ordered In0.2Ga0.4Al0.4As in Cm; r2SCAN; distance from gallium to the closest atom in its first coordination shell 2.446 Å; maximum first-shell Ga–neighbour separation r_max 2.475 Å